DFT results

Calculations on triclinic C9H17Cl4N3O5Pt [P-1] with r2SCAN+rVV10 yield a C 2p orbital occupancy per atom of 2.7, an occupied C 2p band center relative to the valence band maximum of -4.48 eV, an O 2p orbital occupancy per atom of 4.7, an occupied O 2p band center relative to the valence band maximum of -3.98 eV, a Cl 3p orbital occupancy per atom of 5.4 and an occupied Cl 3p band center relative to the valence band maximum of -1.66 eV.

With r²SCAN, we obtain for tetragonal TiRh4Ga3 [P4/mmm] a Ti 3d orbital occupancy per atom of 2.7, a normalized first moment of the occupied Ti 3d projected density of states about EF of -3.26 eV, a Rh 4d orbital occupancy per atom of 8.4, a normalized first moment of the occupied Rh 4d projected density of states about EF of -3.38 eV, a Ga 4s orbital occupancy per atom of 1.0 and a normalized first moment of the occupied Ga 4s projected density of states about EF of -8.21 eV.

With r²SCAN, we obtain for TaFeRhZn [F-43m] a Ta 5d orbital occupancy per atom of 4.1, a normalized first moment of the occupied Ta 5d projected density of states about EF of -2.83 eV, a Fe 3d orbital occupancy per atom of 6.9, a normalized first moment of the occupied Fe 3d projected density of states about EF of -1.87 eV, a Rh 4d orbital occupancy per atom of 8.3 and a normalized first moment of the occupied Rh 4d projected density of states about EF of -3.31 eV.

Calculations on trigonal U2H2BrCl3 [P3m1] with r2SCAN+rVV10 yield a Br 4p orbital occupancy per atom of 5.2, an occupied Br 4p band center relative to the valence band maximum of -4.47 eV, a Cl 3p orbital occupancy per atom of 5.3 and an occupied Cl 3p band center relative to the valence band maximum of -5.36 eV.

Calculations on orthorhombic C2H6KN4O4P [Fdd2] with r2SCAN+rVV10 yield an O 2p orbital occupancy per atom of 4.9, an occupied O 2p band center relative to the valence band maximum of -2.40 eV, a N 2p orbital occupancy per atom of 4.2, an occupied N 2p band center relative to the valence band maximum of -4.77 eV, a H 1s orbital occupancy per atom of 0.5 and an occupied H 1s band center relative to the valence band maximum of -7.27 eV.

Calculations on Zr2ZnAs [P21/m] with r²SCAN yield an As 4p orbital occupancy per atom of 3.9 and a normalized first moment of the occupied As 4p projected density of states about EF of -4.18 eV.

Calculations on hexagonal LaTiSi3 [P63/mmc] with r²SCAN yield a La 5d orbital occupancy per atom of 2.3, a normalized first moment of the occupied La 5d projected density of states about EF of -3.31 eV, a La 4f orbital occupancy per atom of 0.2, a normalized first moment of the occupied La 4f projected density of states about EF of -1.66 eV, a Ti 3d orbital occupancy per atom of 3.0 and a normalized first moment of the occupied Ti 3d projected density of states about EF of -1.74 eV.

Calculations on triclinic C14H12CaN2O10 [P-1] with r2SCAN+rVV10 yield a H 1s orbital occupancy per atom of 0.6 and an occupied H 1s band center relative to the valence band maximum of -5.53 eV.

Calculations on monoclinic Rb2CeI4Br2 [C2/m] with r2SCAN+rVV10 yield a Rb 4p orbital occupancy per atom of 6.0, an occupied Rb 4p band center relative to the valence band maximum of -10.01 eV, a Ce 5d orbital occupancy per atom of 2.1, a Ce 4f orbital occupancy per atom of 1.0, an occupied Ce 4f band center relative to the valence band maximum of -0.77 eV and an I 5p orbital occupancy per atom of 5.4.

With r2SCAN+U, we obtain for monoclinic Ag2MgCoF6 [P21/c] an Ag 4d orbital occupancy per atom of 10, an occupied Ag 4d band center relative to the valence band maximum of -0.74 eV, a Co 3d orbital occupancy per atom of 7.1, an occupied Co 3d band center relative to the valence band maximum of -2.14 eV, a F 2p orbital occupancy per atom of 5.8 and an occupied F 2p band center relative to the valence band maximum of -4.00 eV.

With r²SCAN, we obtain for tetragonal La5In3 [I4/mcm] an In 5p orbital occupancy per atom of 2.2 and a normalized first moment of the occupied In 5p projected density of states about EF of -1.16 eV.

With r2SCAN+rVV10, we obtain for monoclinic C7H2F5NO [P21/c] a N 2p orbital occupancy per atom of 4.1, an occupied N 2p band center relative to the valence band maximum of -4.93 eV, a F 2p orbital occupancy per atom of 5.3 and an occupied F 2p band center relative to the valence band maximum of -5.98 eV.

Calculations on orthorhombic LaCu4Si2 [Cmmm] with r²SCAN yield a La 5d orbital occupancy per atom of 2.5, a normalized first moment of the occupied La 5d projected density of states about EF of -2.72 eV, a La 4f orbital occupancy per atom of 0.2, a normalized first moment of the occupied La 4f projected density of states about EF of -2.17 eV, a Cu 3d orbital occupancy per atom of 9.7 and a normalized first moment of the occupied Cu 3d projected density of states about EF of -3.37 eV.

Calculations on orthorhombic TlPbIrO4 [Imma] with r²SCAN yield a Tl 6s orbital occupancy per atom of 1.7, a normalized first moment of the occupied Tl 6s projected density of states about EF of -4.23 eV, a Tl 6p orbital occupancy per atom of 0.7, a normalized first moment of the occupied Tl 6p projected density of states about EF of -3.88 eV, a Pb 6s orbital occupancy per atom of 1.6 and a normalized first moment of the occupied Pb 6s projected density of states about EF of -6.92 eV.

With r²SCAN, we obtain for tetragonal HfPd5Sb [P4/mmm] a Sb 5p orbital occupancy per atom of 3.4 and a normalized first moment of the occupied Sb 5p projected density of states about EF of -4.20 eV.

With r2SCAN+rVV10, we obtain for monoclinic In3SnBi2 [C2/c] an In 5s orbital occupancy per atom of 1.5, a normalized first moment of the occupied In 5s projected density of states about EF of -4.57 eV, an In 5p orbital occupancy per atom of 1.6, a Sn 5s orbital occupancy per atom of 1.6, a normalized first moment of the occupied Sn 5s projected density of states about EF of -6.69 eV and a Sn 5p orbital occupancy per atom of 2.4.